{"compound": "Ta₃AuBi₁₂O₂₈", "space_group": "P1, no. 1", "method": "DFT-HSE06", "calculated band gap [eV]": 2.27}
{"compound": "Ga₄La₃Ba", "space_group": "P2₁/m, no. 11", "method": "r²SCAN+rVV10", "calculated band gap [eV]": 0.00}
{"compound": "TiNa₄TeSe₃", "space_group": "Pnma, no. 62", "method": "DFT-HSE06", "calculated band gap [eV]": 2.64}
{"compound": "AuPdNb₆", "space_group": "Pm-3, no. 200", "method": "DFT-r2SCAN", "calculated band gap [eV]": 0.00}
{"compound": "Gd16CoSi7O40", "space_group": "P1", "method": "DFT-HSE06", "calculated band gap [eV]": 3.02}
{"compound": "Mg3ZnO4", "space_group": "Pm-3m", "method": "DD-r²SCANH with spin-orbit coupling", "calculated band gap [eV]": 5.86}
{"compound": "NbAcO₄", "space_group": "I4₁/a, no. 88", "method": "DFT-HSE06", "calculated band gap [eV]": 6.04}
{"compound": "MoBiCaLiO₆", "space_group": "Pna2₁, no. 33", "method": "HSEsol", "calculated band gap [eV]": 4.23}